First-principles data

compound & system & functional & remark & vertical ionization energy from occupied level 31 (counted from the HOMO, degenerate levels as one) [eV] \\
\hline
gaseous Rh(dmae)2 & name: bis(2-dimethylaminoethoxo)rhodium & G0W0@ωB97X-D3(BJ)//ωB97X-D3(BJ) & not checked against measurements & 29.2 \\